Simulation summary

HgZn$_4$S$_4$Te in Imm2 / DFT (LDA) (remark: doubtful: it includes the strain energy of another functional's geometry) / formation energy: -0.63 eV/atom
V$_2$W$_7$ in P$\bar{3}$m1 / DFT (PBEsol) / formation energy: -0.08 eV/atom
SrCaTeO$_5$ in P1 / hybrid DFT (HSE06) / formation energy: -2.15 eV/atom
HgSn4Se5 in R-3m / DFT (r2SCAN) / formation energy: -0.35 eV/atom
In$_5$GaSb$_6$ in P3m1 / DFT (PBEsol) / formation energy: -0.06 eV/atom
CdTiGa$_2$ in P4/mmm / TM / formation energy: -0.32 eV/atom
Hf3Pt2PdAl3 in P-62m / SevenNet-l3i5 (machine-learned potential) / formation energy: -0.97 eV/atom
KCr$_2$F$_7$ in Cmmm / DFT (PBEsol) (remark: not the ground state) / formation energy: -2.55 eV/atom
CuInSb in I4mm / hybrid DFT (HSE06) / formation energy: 0.13 eV/atom
CuCo$_2$Sn$_2$ in Pmma / PET-OMat-S (machine-learned potential) / formation energy: -0.07 eV/atom
TaWCSi in R3m / DFT (LDA) (remark: doubtful: it includes the strain energy of another functional's geometry) / formation energy: -0.19 eV/atom
MoPt$_2$Se$_4$STe in Cm / BLYP (remark: doubtful: it includes the strain energy of another functional's geometry) / formation energy: -0.20 eV/atom
W$_2$CoIrSi$_2$ in R$\bar{3}$m / hybrid DFT (HSE06) / formation energy: 0.25 eV/atom
Sc$_3$Pd$_2$In$_4$ in P$\bar{6}$ / AM05 / formation energy: -0.67 eV/atom
Ge$_2$SeTe in Pmn2$_1$ / DFT (LDA) (remark: doubtful: it includes the strain energy of another functional's geometry) / formation energy: -0.09 eV/atom
Cd$_3$Mg$_3$Se$_2$Te$_4$ in Cm / DFT (r2SCAN) / formation energy: -0.88 eV/atom
InTlF6 in R-3 / hybrid DFT (HSE06) / formation energy: -2.26 eV/atom
Ti$_2$Ir$_4$Ni$_2$B in I4/mmm / DFT (r2SCAN) / formation energy: -0.66 eV/atom
SnSi$_2$ in P3m1 / DFT (LDA) (remark: doubtful: it includes the strain energy of another functional's geometry) / formation energy: 0.14 eV/atom
TiVMoN$_3$ in P3m1 / SCAN / formation energy: -1.13 eV/atom
Ag$_2$MnSeO$_6$ in R3 / LAK (remark: doubtful: it includes the strain energy of another functional's geometry) / formation energy: -1.01 eV/atom
NiAgCuAl$_5$ in P3m1 / DFT (PBEsol) / formation energy: -0.18 eV/atom
RbAg3Cl6 in Cmmm / hybrid DFT (HSE06) (remark: doubtful: it includes the strain energy of another functional's geometry) / formation energy: -0.73 eV/atom
HfIrIn$_5$ in P4/mmm / optB88-vdW (remark: doubtful: it includes the strain energy of another functional's geometry) / formation energy: -0.06 eV/atom